intermetallic Zr<sub>2</sub>Fe<sub>2</sub>In (space group #127), point defect Na<sub>Zr</sub>, sublattice concentration 1/12 by MS-PBEl (remark: doubtful: it includes the strain energy of another functional's geometry) -> ΔE<sub>sub</sub> 2.8 eV
ordered In<sub>0.8</sub>Al<sub>0.2</sub>Sb (space group #119) by DFT (PBEsol) -> ΔH<sub>f</sub> -0.1 eV/atom
(010)-oriented Mg<sub>2</sub>GeO<sub>4</sub> surface (space group #55), thickness t = 13.5 Å by r2SCAN meta-GGA (remark: doubtful: the reference from which the result counts may be unsound) -> E<sub>surf</sub> 1.4 J/m²
TaNb<sub>2</sub>Se<sub>6</sub>H<sub>3</sub> (space group #8) by r2SCAN+rVV10 (remark: doubtful: it includes the strain energy of another functional's geometry) -> ΔH<sub>f</sub> -0.8 eV/atom
ScAl<sub>2</sub>N<sub>3</sub> (scandium aluminum nitride) (space group #156), point defect Vac<sub>Al</sub><sup>×</sup> (site 2 of 4), 48-site supercell by r2SCAN meta-GGA -> total magnetic moment per cell 3 μ_B, largest atomic spin magnetic moment 0.633 μ_B
(010)-oriented Pb<sub>6</sub>S<sub>2</sub>SeTe<sub>3</sub> surface (space group #12), thickness t = 13.2 Å by vdW-DF2 -> ionization potential 5.0 eV
Ba<sub>3</sub>LaS<sub>4</sub> (barium lanthanum sulfide) (space group #13), (110) facet, thickness t = 11.1 Å by HISS -> theoretical VBM–CBM gap 0.0 eV
intermetallic La<sub>2</sub>Cu<sub>3</sub>Al (space group #194) by DFT (PBEsol) -> ΔH<sub>f</sub> -0.3 eV/atom
Au2Cu3Al2 (space group C2/m), (001) surface, 18.9 Å film by r2SCAN meta-GGA -> vacuum work function 4.4 eV
BiSbSeTe<sub>2</sub> (space group #8), 2D form, 1L by vdW-DF -> theoretical VBM–CBM gap 0.8 eV
MoSi2-type Ti<sub>2</sub>Pd (space group #139), vanadium at the Ti position, 25% V-doped by DFT (PBEsol) -> N(E) within ~0.4 eV of E<sub>F</sub> 1.026 states/eV per atom
orthorhombic Ba<sub>2</sub>SiO<sub>4</sub> (space group #62), point defect Bi<sub>Si</sub>, sublattice concentration 1/4 by vdW-DF-cx -> total magnetic moment per cell 1 μ_B, largest atomic spin magnetic moment 0.291 μ_B
In<sub>2</sub>Al<sub>2</sub>P<sub>3</sub>As (space group #160) by r2SCAN meta-GGA -> a-axis length 4.055 angstrom, length of lattice vector c 79.71 angstrom
Y<sub>6</sub>In<sub>2</sub>C (yttrium indium carbide) (space group #225) by HSE06 hybrid DFT -> N(E) within ~0.4 eV of E<sub>F</sub> 0.603 states/eV per atom
(11-20)-oriented SrCuO<sub>6</sub>I surface (space group #149), thickness t = 10.3 Å by HISS (remark: doubtful: it includes the strain energy of another functional's geometry) -> E<sub>surf</sub> 0.9 J/m²
Pd<sub>3</sub>AsSe (space group #12) by DFT (PBEsol) -> ΔH<sub>f</sub> -0.3 eV/atom
GaI2 (space group C2/m), Zn substituting for Ga, 1 in 8 by rVV10 -> ΔE<sub>sub</sub> 0.5 eV
CaSn2Te3 (space group P-3m1), (10-10) surface, 7.7 Å film by r2SCAN+rVV10 -> electron affinity χ 4.3 eV
Mg<sub>2</sub>Pd<sub>5</sub>P<sub>2</sub> (magnesium palladium phosphide) (space group #123), point defect Li<sub>Pd</sub> (14-fold site), sublattice concentration 1/20 by r2SCAN meta-GGA -> ΔE<sub>sub</sub> 0.3 eV
SnZnSeTe, point defect Vac<sub>Zn</sub><sup>×</sup> in a sheet, pure-element reservoirs, 36-atom supercell by HSE06 hybrid DFT (remark: doubtful: it includes the strain energy of another functional's geometry) -> E<sub>form</sub> 2.1 eV
ZrPdTe4 (space group P-3m1), Mo substituting for Zr, 1 in 4 by PBEsol+DMFT -> largest long-lived d-shell local moment in the paramagnetic state 2.202 μ_B, maximum equal-time d-shell moment 2.668 μ_B
Ca2RuAg3O6 (space group C2/m), Zn substituting for Ag (3-fold site), 1 in 9 by GAM (remark: not the ground state) -> total magnetic moment per cell 8 μ_B, largest atomic spin magnetic moment 1.980 μ_B
intermetallic Ta<sub>4</sub>Mo (space group #87) by r2SCAN meta-GGA -> ΔH<sub>f</sub> -0.1 eV/atom
Pt5Ni4 (space group I4/mmm) by DFT (PBEsol) -> transverse acoustic velocity v<sub>T</sub> in polycrystalline form 2.323 km/s, Debye temperature from elastic constants 328.9 K